DFT results

diamond-cubic Ge [Fd-3m], Bi on Ge's site next to S on Ge's site by HSE06 (remark: a level of Bi_Ge–S_Ge(0) may be missing) → metastable donor level (+/0) above Ev 0.70 eV, metastable donor level (+/0) below Ec 0.05 eV, metastable acceptor level (0/-) above Ev 0.68 eV, metastable acceptor level (0/-) below Ec 0.06 eV
CdS [P63mc], Ag on Cd's site, site 2b at 1/3 2/3 0.25 by r2SCAN+rVV10 with HSE06 band edges (remark: further charges may be stable) → unpaired electron count at charge 0 1, unpaired electron count at charge -1 0.00
Y5BiTe5 [C2/m], (001) surface, Te-terminated, with YTe beneath by r2SCAN+rVV10 → workfunction 4.71 eV
BaCaMgF6 [P-31c], (10-11) surface, F-terminated, with BaF (out of BaF2) and Mg beneath, from the bulk band edges by HSE06 → EA 0.49 eV